{"formula": "Y2Mn2IrRuGe4", "sg": "C222", "xc": "r2SCAN+rVV10", "remark": "doubtful: it includes the strain energy of another functional's geometry", "ΔE_mix vs. I-4m2 YMnRuGe2 and I-4m2 YMnIrGe2 [meV per atom]": -3.381}